First-principles data

According to PET-MAD-S 1.6 (machine-learned potential), Cd4Be3SeTe6 (R3m) (remark: without LO-TO splitting) has a highest phonon wavenumber at q = 0 (without LO–TO splitting) of 480 cm^-1.

At the DFT-r2SCAN level, cubic K2SnBr6 (keeping the K2SeBr6 lattice) shows an average distance from each atom to its closest neighbor of 2.852 Å and an average nearest-neighbor distance at the 6-coordinate Sn site of 2.607 Å.